First-principles data

When Ca3Si2O7 (P21/c) is measured, the formation enthalpy is -3.4055 eV/atom (rankinite, 298 K). Calculations on monoclinic Ca$_{3}$Si$_{2}$O$_{7}$ in P2$_{1}$/c, monoclinic with r2SCAN yield a formation energy of -3.30 eV/atom.
With r2SCAN, we obtain for YScAu in Pnma a formation energy of -0.73 eV/atom.
With PBEsol, we obtain for MgIr2Al in Fm-3m a formation energy of -0.64 eV/atom.
Calculations on hexagonal CaMn$_{2}$Pt$_{3}$ in P6/mmm, hexagonal with r2SCAN yield a formation energy of -0.72 eV/atom.
With PBEsol, we obtain for SrPd2Al2 in I4/mmm a formation energy of -0.69 eV/atom.
In experiments on SnO2 (P42/mnm), the formation enthalpy is -577.6 kJ/mol (298 K). Calculations on SnO2 in C2/m with r2SCAN+rVV10 yield a formation energy of -1.88 eV/atom.
With r2SCAN+rVV10, we obtain for orthorhombic BaCdSi in Imma, orthorhombic a formation energy of -0.45 eV/atom.
Calculations on trigonal KNa$_{2}$(IO$_{3}$)$_{3}$ in P3c1, trigonal with r2SCAN yield a formation energy of -0.94 eV/atom.